crystal & symmetry & case & method & remark & result \\
\hline
InGaZnO4 in a low-density amorphous state at 5.24 g/cm³ & - & O atom (neighbours Ga at 1.89 Å (which has 4 O), Ga at 1.94 Å (4 O), Zn at 2.03 Å (4 O), Zn at 2.10 Å (5 O)), quenched structure 2, no defects, broadening of 1 eV, energy axis shifted so the ZnO peak matches experiment & r2SCAN with half a core hole & such values missed their lab check; a learned potential made the glass & onset of the O K-edge absorption (where the cross-section reaches 0.25 Mb) 533.30 eV; centroid of the O K-edge absorption (over 528 to 548 eV) 539.16 eV; peak energy of the O K-edge absorption (1st of 2 peaks) 536.1 eV; peak energy of the O K-edge absorption (2nd of 2 peaks) 545.1 eV \\
α-cristobalite SiO2(101) surface with 4.9 single silanol groups per nm² & - & Hf atom (in C12H29HfN3; bonded to 3 N, and to 2 O of the surface) of the adsorbed product of the step O-Hf(NEt2)3* + H → O-Hf(NEt2)2(NEtCHMe)* + H2 (earlier: Hf(NEt2)4 binds at O-H and loses NEt2 as HNEt2), adsorption density 0.61 nm⁻² & PBEsol ΔSCF on r2SCAN+rVV10 geometries & its lab check passed, but had no case like this; its calibration, in a metal, may not carry over; the product may have lower forms; less sure for a transition metal in a compound & core-level Hf 4f7/2 binding energy (from the vacuum level of the adsorbate-free surface, calibrated to one measured line) 20.51 eV \\
a single Ru adatom on Si(100)-(2×1), with one OH and one H on each dimer, and every OH on the same side of the row & - & including any reaction with the surface & PBEsol & the same calculation in r2SCAN+rVV10 missed its lab check; an atom lies within the surface; it reacts with the surface, and a lower structure may well be missing & binding energy against the free atom (positive if bound) 6.43 eV \\
wurtzite AlN with Lu on 25% of the cation sites & - & stress-free, one quasi-random Al36Lu12N48 cell, lowest unconstrained path found for polarization reversal in 48 formula units & HSE06 on r2SCAN+rVV10 geometries & - & calculated band gap (at the transition state) 4.2 eV \\
wurtzite GaN & P63mc & P on Ga's site, charge +2 & HSE06 & - & on-site force constant of P (softest direction) 37.5 eV/Å²; on-site force constant of P (intermediate direction) 38.6 eV/Å²; on-site force constant of P (stiffest direction) 38.6 eV/Å² \\
amorphous Al2O3 with 7.2 OH per nm² & - & reaction O-H* + AlMe3 → O-AlMe2* + CH4 (AlMe3 = trimethylaluminium) at a full inhibitor layer of (dimethylamino)trimethylsilane (bound by SiMe3(NMe2) + H* → SiC3H9* + C2H7N; 2.7 per nm²), 1.11 nm² cell, gas at 10 Pa & transition-state theory on optB88-vdW//r2SCAN+rVV10 & not checked against measurements; one patch of a glass that a learned potential made; the slab has a lower form; with estimated vibrations & log10 of the net rate per site in s⁻¹, ignoring competing reactions (150 °C) 2.1; log10 of the net rate per site in s⁻¹, ignoring competing reactions (250 °C) 1.3; log10 of the net rate per site in s⁻¹, ignoring competing reactions (350 °C) 0.7 \\
hydrogen-passivated Ge(100)-2×1 surface with a single H on every dimer atom & - & C atom (in C2H6N; bonded to 3 H and N; one of 2 alike) of the adsorbed product of the step Ge-H* + SiMe3(NMe2) → Ge-NMe2* + SiHMe3, adsorption density 0.78 nm⁻² & PBEsol ΔSCF on r2SCAN+rVV10 geometries & not checked against measurements; the product may have lower forms & core-level C 1s binding-energy shift (relative to C bonded to 3 H and N in gaseous SiMe3(NMe2)) -1.24 eV \\
asymmetric 22.6° grain boundary (13 -11 3)/(7 13 -9) (Σ13) in CsCl-type NiAl & - & - & r2SCAN & - & radius of the largest interstitial hole, to the nearest nucleus 2.05 Å \\